Simulation summary

## Au2Al in Pnnm, (021) surface, ending in Au2Al over Au
r2SCAN results
γ_surf: 0.94 J/m2